{"formula": "ordered Mg0.5Zn0.5Se", "sg": "P-4m2", "case": "Re_Mg defect, ordered alloy", "xc": "G₀W₀@r²SCAN + r²SCAN+rVV10 relaxation energies", "remark": "spin-orbit coupling matters here, and is left out; less sure for a partly filled d or f shell; the host's gap may be too narrow; not converged with the cell's size; not checked against measurements", "transition level above valence band (+2/+1) [eV]": 1.32}
{"formula": "one Si atom replacing C in the vicinity of the SiO2/4H-SiC(11-20) interface", "case": "interface 1, 2.0 Å deep in SiC (4H polytype), site with Si coordination number 4", "xc": "HSE06 hybrid DFT", "remark": "one site in one model", "net spin moment (charge state -2) [μB]": 0.00, "length of the Si atom's shortest bond, to Si (charge state -2) [Å]": 2.181, "intrinsic atomic orbital (IAO) charge of the Si atom (charge state -2) [e]": -0.35}
{"formula": "a Ga dangling bond (backed by three N) near the interface of Al2SiO5 on GaN(0001)", "case": "0.9 Å into the GaN from interface 1, the Ga face, (0001), of GaN against Al2SiO5, total charge 0, reaction: among the atoms of Ga• + H2, a step that breaks H-H and forms Ga-H", "xc": "RPBE", "remark": "one path at one site in one model; a more direct path may be much lower; not checked against measurements", "energy of the transition state relative to the neutral dangling bond alone and H2 in the gas [eV]": 2.13}
{"formula": "α-cristobalite SiO2(101) with a single-silanol density of 4.9 nm⁻², plus 0.6 HF/nm²", "case": "recoil ejection of F from the surface, single recoil event of 8.628 eV, F knocked outward at 0° to the surface normal, starting 1.62 Å below the highest atom, 1 F-Si bond to the substrate, 1.63 nm² supercell at 0 K", "xc": "r²SCAN molecular dynamics", "gain in potential energy (at 63.34 fs) [eV]": 6.88, "gain in potential energy (at 76.84 fs) [eV]": 7.03, "gain in potential energy (at 91.84 fs) [eV]": 7.10, "gain in potential energy (at 106.84 fs) [eV]": 7.19, "gain in potential energy (at 123.34 fs) [eV]": 7.20}